DFT results

r²SCAN run on BaAg4PbGe2S8 (C2) finished: volumetric mass density = 5.24 g/cm^3, signed distance to the hull of all other phases (positive above) = 5 meV/atom, cohesive energy = 3.63 eV atom⁻¹